Computed values

With r²SCAN, we obtain for tetragonal (P42/nmc) Hf0.75Zr0.25O2 with Ba on 3.12% of the cation sites and compensating vacancies on 1.56% of the O sites (stress-free, one quasi-random Hf23Zr8BaO63 cell) (remark: not checked against measurements; the tetragonal cell is distorted, and is tetragonal only on average) a shortest edge of the pseudocubic cell of 5.105 Å, a middle edge of the pseudocubic cell of 5.129 Å and a longest edge of the pseudocubic cell of 5.149 Å.

Calculations on antipolar orthorhombic (Pbca) Hf0.5Zr0.5O2 with Ga on 6.25% of the cation sites and compensating vacancies on 1.56% of the O sites (clamped to the polar phase's (111) plane at +1% biaxial strain, in its own lowest orientation, one quasi-random Hf15Zr15Ga2O63 cell) with PBEsol (remark: not checked against measurements) yield a shortest edge of the pseudocubic cell of 5.019 Å, a middle edge of the pseudocubic cell of 5.079 Å and a longest edge of the pseudocubic cell of 5.237 Å.

With LDA, we obtain for the antipolar Pbca phase of ZrO2 with 6.25% Si substitution on the cation sublattice (zero pressure, one Zr30Si2O64 SQS) (remark: not checked against measurements) a shortest edge of the pseudocubic cell of 4.970 Å, a middle edge of the pseudocubic cell of 5.024 Å and a longest edge of the pseudocubic cell of 5.170 Å.

Calculations on tetragonal P42/nmc HfO2 with Ba substituting 3.12% of the cation sites and charge-compensating vacancies on 1.56% of the O sites (on a (111) polar-phase template at +3% epitaxial strain, in its own energetically favored orientation, one Hf31BaO63 quasirandom configuration) with LDA (remark: not checked against measurements; the tetragonal cell is distorted, and is tetragonal only on average) yield a shortest edge of the pseudocubic cell of 5.079 Å, a middle edge of the pseudocubic cell of 5.096 Å and a longest edge of the pseudocubic cell of 5.175 Å.

With r2SCAN+rVV10, we obtain for t-phase HfO2 (space group P42/nmc) with 6.25 cation% Gd and 6.25 cation% Ta (zero pressure, one Hf28Gd2Ta2O64 SQS) (remark: not checked against measurements; the tetragonal cell is distorted, and is tetragonal only on average) a shortest edge of the pseudocubic cell of 5.076 Å, a middle edge of the pseudocubic cell of 5.077 Å and a longest edge of the pseudocubic cell of 5.194 Å.

With PBEsol, we obtain for Gd-substituted Pbca Hf0.5Zr0.5O2 (antipolar orthorhombic), Gd/(all cations) = 6.25%, compensating O vacancy site fraction = 1.56% (on a (111) polar-phase template at +3% epitaxial strain, in its own energetically favored orientation, one Hf15Zr15Gd2O63 quasirandom configuration) (remark: not checked against measurements) a shortest edge of the pseudocubic cell of 5.123 Å, a middle edge of the pseudocubic cell of 5.124 Å and a longest edge of the pseudocubic cell of 5.301 Å.

With r²SCAN, we obtain for tetragonal P42/nmc ZrO2 with In substituting 12.5% of the cation sites and charge-compensating vacancies on 3.12% of the O sites (zero pressure, one Zr28In4O62 SQS) (remark: not checked against measurements) a shortest edge of the pseudocubic cell of 5.100 Å, a middle edge of the pseudocubic cell of 5.110 Å and a longest edge of the pseudocubic cell of 5.203 Å.

With r²SCAN, we obtain for Gd-substituted Pbca HfO2 (antipolar orthorhombic), Gd/(all cations) = 12.5%, compensating O vacancy site fraction = 3.12% (zero pressure, one Hf28Gd4O62 SQS) (remark: not checked against measurements) a shortest edge of the pseudocubic cell of 5.065 Å, a middle edge of the pseudocubic cell of 5.133 Å and a longest edge of the pseudocubic cell of 5.265 Å.

With r2SCAN+rVV10, we obtain for P42/nmc-phase Hf0.5Zr0.5O2 with 6.25% La and 6.25% Ga cation substitution, compensated by vacancies on 3.12% of the O sites (zero pressure, one Hf14Zr14La2Ga2O62 SQS) (remark: not checked against measurements) a shortest edge of the pseudocubic cell of 5.094 Å, a middle edge of the pseudocubic cell of 5.127 Å and a longest edge of the pseudocubic cell of 5.167 Å.

Calculations on vacancy-compensated Y-doped Pca2₁ ZrO2, Y on 6.25% of cation sites and vacancies on 1.56% of O sites (on a (001) polar-phase template at -3% epitaxial strain, in its own energetically favored orientation, one Zr30Y2O63 quasirandom configuration) with LDA (remark: not checked against measurements) yield a shortest edge of the pseudocubic cell of 4.881 Å, a middle edge of the pseudocubic cell of 5.064 Å and a longest edge of the pseudocubic cell of 5.289 Å.

With HSE06, we obtain for monoclinic (P21/c) Hf0.5Zr0.5O2 with La on 6.25% of the cation sites, Al on 6.25% of the cation sites and compensating vacancies on 3.12% of the O sites (stress-free, one quasi-random Hf14Zr14La2Al2O62 cell) (remark: not checked against measurements) a shortest edge of the pseudocubic cell of 5.145 Å, a middle edge of the pseudocubic cell of 5.195 Å and a longest edge of the pseudocubic cell of 5.312 Å.

Calculations on Hf0.5Zr0.5O2 in the tetragonal P42/nmc structure with La replacing 12.5% of the cations and F replacing 6.25% of the anions (zero pressure, one Hf14Zr14La4O60F4 SQS) with LDA (remark: not checked against measurements; the tetragonal cell is distorted, and is tetragonal only on average) yield a shortest edge of the pseudocubic cell of 5.126 Å, a middle edge of the pseudocubic cell of 5.134 Å and a longest edge of the pseudocubic cell of 5.174 Å.

Calculations on Pca2₁ Hf0.5Zr0.5O2 with 6.25% Ce on the cation sites (on a (111) polar-phase template at +1% epitaxial strain, in its own energetically favored orientation, one Hf15Zr15Ce2O64 quasirandom configuration) with LDA (remark: not checked against measurements) yield a shortest edge of the pseudocubic cell of 5.050 Å, a middle edge of the pseudocubic cell of 5.062 Å and a longest edge of the pseudocubic cell of 5.233 Å.

Calculations on La-substituted Pbca Hf0.5Zr0.5O2 (antipolar orthorhombic), La/(all cations) = 6.25%, compensating O vacancy site fraction = 1.56% (on a (001) polar-phase template at +1% epitaxial strain, in its own energetically favored orientation, one Hf15Zr15La2O63 quasirandom configuration) with PBEsol (remark: not checked against measurements) yield a shortest edge of the pseudocubic cell of 5.004 Å, a middle edge of the pseudocubic cell of 5.111 Å and a longest edge of the pseudocubic cell of 5.324 Å.

With r²SCAN, we obtain for monoclinic HfO2, space group P21/c, doped with bismuth (12.5% of cation sites) and containing 3.12% compensating oxygen vacancies (zero pressure, one Hf28Bi4O62 SQS) (remark: not checked against measurements) a shortest edge of the pseudocubic cell of 5.177 Å, a middle edge of the pseudocubic cell of 5.208 Å and a longest edge of the pseudocubic cell of 5.406 Å.

Calculations on t-phase ZrO2 (space group P42/nmc) with 3.12 cation% Mg and 6.25 cation% Nb (zero pressure, one Zr29Nb2MgO64 SQS) with LDA (remark: not checked against measurements) yield a shortest edge of the pseudocubic cell of 5.025 Å, a middle edge of the pseudocubic cell of 5.027 Å and a longest edge of the pseudocubic cell of 5.102 Å.

Calculations on orthorhombic HfO2 (space group Pbca, antipolar) (in-plane lattice fixed to the polar phase's (011) plane at +2% biaxial strain, most stable orientation of this phase) with LDA (remark: not checked against measurements) yield a shortest edge of the pseudocubic cell of 4.954 Å, a middle edge of the pseudocubic cell of 5.019 Å and a longest edge of the pseudocubic cell of 5.286 Å.

Calculations on Co-substituted Pbca HfO2 (antipolar orthorhombic), Co/(all cations) = 3.12%, compensating O vacancy site fraction = 1.56% (zero pressure, one Hf31CoO63 SQS) with r2SCAN+rVV10 (remark: not checked against measurements) yield a shortest edge of the pseudocubic cell of 4.988 Å, a middle edge of the pseudocubic cell of 5.057 Å and a longest edge of the pseudocubic cell of 5.213 Å.

Calculations on Pca2₁ ZrO2 with 6.25% Si on the cation sites (on a (001) polar-phase template at -1% epitaxial strain, in its own energetically favored orientation, one Zr30Si2O64 quasirandom configuration) with LDA (remark: not checked against measurements) yield a shortest edge of the pseudocubic cell of 4.954 Å, a middle edge of the pseudocubic cell of 5.044 Å and a longest edge of the pseudocubic cell of 5.184 Å.

With LDA, we obtain for tetragonal P42/nmc Hf0.5Zr0.5O2 with Al substituting 6.25% of the cation sites and charge-compensating vacancies on 1.56% of the O sites (on a (111) polar-phase template at -3% epitaxial strain, in its own energetically favored orientation, one Hf15Zr15Al2O63 quasirandom configuration) (remark: not checked against measurements; the tetragonal cell is distorted, and is tetragonal only on average) a shortest edge of the pseudocubic cell of 4.989 Å, a middle edge of the pseudocubic cell of 5.002 Å and a longest edge of the pseudocubic cell of 5.130 Å.

Calculations on Pca2₁ Hf0.5Zr0.5O2 with 6.25% Ti on the cation sites (on a (001) polar-phase template at -1% epitaxial strain, in its own energetically favored orientation, one Hf15Zr15Ti2O64 quasirandom configuration) with r2SCAN+rVV10 (remark: not checked against measurements) yield a shortest edge of the pseudocubic cell of 4.968 Å, a middle edge of the pseudocubic cell of 5.080 Å and a longest edge of the pseudocubic cell of 5.190 Å.

Calculations on Sm-doped Pbcn HfO2 (6.25 cat.% Sm) with compensating O vacancies on 1.56% of O sites (zero pressure, one Hf30Sm2O63 SQS) with PBEsol (remark: not checked against measurements) yield a shortest edge of the pseudocubic cell of 4.979 Å, a middle edge of the pseudocubic cell of 5.202 Å and a longest edge of the pseudocubic cell of 5.653 Å.

With r²SCAN, we obtain for monoclinic (P21/c) ZrO2 with La on 6.25% of the cation sites, Ga on 6.25% of the cation sites and compensating vacancies on 3.12% of the O sites (stress-free, one quasi-random Zr28La2Ga2O62 cell) (remark: not checked against measurements) a shortest edge of the pseudocubic cell of 5.166 Å, a middle edge of the pseudocubic cell of 5.225 Å and a longest edge of the pseudocubic cell of 5.342 Å.

With PBEsol, we obtain for antipolar orthorhombic HfO2 (Pbca) with 3.12 cat.% Y, 3.12 cat.% Gd and charge-compensating oxygen vacancies (1.56% of O sites) (zero pressure, one Hf30YGdO63 SQS) (remark: not checked against measurements) a shortest edge of the pseudocubic cell of 5.008 Å, a middle edge of the pseudocubic cell of 5.076 Å and a longest edge of the pseudocubic cell of 5.234 Å.

Calculations on tetragonal (P42/nmc) Hf0.5Zr0.5O2 with Mg on 3.12% of the cation sites and compensating vacancies on 1.56% of the O sites (clamped to the polar phase's (111) plane at -1% biaxial strain, in its own lowest orientation, one quasi-random Zr16Hf15MgO63 cell) with PBEsol (remark: not checked against measurements; the tetragonal cell is distorted, and is tetragonal only on average) yield a shortest edge of the pseudocubic cell of 5.072 Å, a middle edge of the pseudocubic cell of 5.079 Å and a longest edge of the pseudocubic cell of 5.149 Å.

Calculations on tetragonal P42/nmc Hf0.5Zr0.5O2 with Y substituting 12.5% of the cation sites and charge-compensating vacancies on 3.12% of the O sites (on a (001) polar-phase template at -2% epitaxial strain, in its own energetically favored orientation, one Hf14Zr14Y4O62 quasirandom configuration) with r2SCAN+rVV10 (remark: not checked against measurements) yield a shortest edge of the pseudocubic cell of 4.977 Å, a middle edge of the pseudocubic cell of 5.150 Å and a longest edge of the pseudocubic cell of 5.179 Å.

With r²SCAN, we obtain for tetragonal P42/nmc ZrO2 with Sr substituting 3.12% of the cation sites and charge-compensating vacancies on 1.56% of the O sites (on a (111) polar-phase template at 0% epitaxial strain, in its own energetically favored orientation, one Zr31SrO63 quasirandom configuration) (remark: not checked against measurements) a shortest edge of the pseudocubic cell of 5.114 Å, a middle edge of the pseudocubic cell of 5.118 Å and a longest edge of the pseudocubic cell of 5.231 Å.

Calculations on monoclinic (P21/c) ZrO2 with Ba on 3.12% of the cation sites and compensating vacancies on 1.56% of the O sites (clamped to the polar phase's (001) plane at -2% biaxial strain, in its own lowest orientation, one quasi-random Zr31BaO63 cell) with PBEsol (remark: not checked against measurements) yield a shortest edge of the pseudocubic cell of 4.951 Å, a middle edge of the pseudocubic cell of 5.170 Å and a longest edge of the pseudocubic cell of 5.375 Å.

Calculations on ZrO2 with the monoclinic P21/c structure and dual cation substitution by Ca (3.12%) and Nb (6.25%) (zero pressure, one Zr29Nb2CaO64 SQS) with LDA (remark: not checked against measurements) yield a shortest edge of the pseudocubic cell of 5.080 Å, a middle edge of the pseudocubic cell of 5.180 Å and a longest edge of the pseudocubic cell of 5.233 Å.

With r²SCAN, we obtain for ferroelectric orthorhombic (Pca2_1) Hf0.5Zr0.5O2 with 1.56% uncompensated oxygen vacancies (per O site) (on a (001) polar-phase template at -2% epitaxial strain, in its own energetically favored orientation, one Hf16Zr16O63 quasirandom configuration) (remark: not checked against measurements) a shortest edge of the pseudocubic cell of 4.951 Å, a middle edge of the pseudocubic cell of 5.158 Å and a longest edge of the pseudocubic cell of 5.280 Å.

With PBEsol, we obtain for Sr-substituted Pbca HfO2 (antipolar orthorhombic), Sr/(all cations) = 3.12%, compensating O vacancy site fraction = 1.56% (on a (001) polar-phase template at -3% epitaxial strain, in its own energetically favored orientation, one Hf31SrO63 quasirandom configuration) (remark: not checked against measurements) a shortest edge of the pseudocubic cell of 4.872 Å, a middle edge of the pseudocubic cell of 5.083 Å and a longest edge of the pseudocubic cell of 5.280 Å.

With r²SCAN, we obtain for Pca2₁ HfO2 with 6.25% Ti on the cation sites (on a (111) polar-phase template at +2% epitaxial strain, in its own energetically favored orientation, one Hf30Ti2O64 quasirandom configuration) (remark: not checked against measurements) a shortest edge of the pseudocubic cell of 5.047 Å, a middle edge of the pseudocubic cell of 5.073 Å and a longest edge of the pseudocubic cell of 5.311 Å.